Computed values

Q: What does LDA give for the (100) surface plane of potassium trisulfide (K$_{2}$S$_{3}$) in #36 (3.6 Å film) (remark: doubtful: it includes the strain energy of another functional's geometry)?
A: The surface formation energy is 0.41 J m-2.

Task: estimate the GAM result for the (100) surface of SrAu2Zn2 in P4/nmm (4.5 Å film) (remark: doubtful: it includes the strain energy of another functional's geometry).
Answer: surface formation energy 0.44 J m-2

Task: estimate the PET-OMat-S+D3(BJ) (machine-learned potential) result for the (11-20) surface of RbScGeCl6 in P312 (13.3 Å film).
Answer: surface formation energy 0.22 J m-2

Q: What does PET-OMat-S (machine-learned potential) give for the Al1 Ni4 Zn1(100) surface in #12 (3.8 Å film)?
A: The surface formation energy is 2.18 J m-2.

Task: estimate the r2SCAN+D3(BJ) result for the (0001) surface of Sr3IrN3 in P63/m (10.5 Å film).
Answer: surface formation energy 0.89 J m-2

Q: What does r2SCAN+D4 give for the (110) surface of Al2SiS in I-42d (3.9 Å film)?
A: The surface formation energy is 0.72 J m-2.

Q: What does PBEsol give for the (100) surface of Ag2TeS in Cmc21 (8.9 Å film)?
A: The surface formation energy is 0.29 J m-2.

Task: estimate the SevenNet-0 (machine-learned potential) result for the Hf1 Mg2 N6 Zr3(010) surface in #12 (4.8 Å film).
Answer: surface formation energy 1.89 J m-2